According to r²SCAN, Al-site Ge (Ge$_{\mathrm{Al}}$) in Sc$_{2}$VAlO$_{6}$ (space group R3) (substituted fraction x = 1/4) has a lattice constant a of 5.144 Å, a lattice constant c of 13.63 Å, a mean distance from the doped site to its 6 nearest neighbours of 1.910 Å and a change in volume per atom of 0.903 %.
At the r²SCAN level, InGa$_{3}$As$_{3}$Sb (space group R3m) shows a lattice constant a of 4.157 Å and a lattice constant c of 41.21 Å.